DFT results

Mg4STe3 (Pmm2) was studied in DD-RSH-CAM, where its calculated widest gap in the density of states around EF equals 3.144 eV and its calculated HOMO-LUMO energy gap ΔEHL equals 3.144 eV.